Calculated properties

Compound & Space group & Case & Method & Result \\
\hline
AuBiIn & P3m1, No. 156 & - & BEEF-vdW & theoretical band-gap energy 0.00 eV \\
beta-C$_2$CuRb & - & (110) slab, thickness t = 6.3 Å & DFT (PBEsol) & electron affinity 2.56 eV \\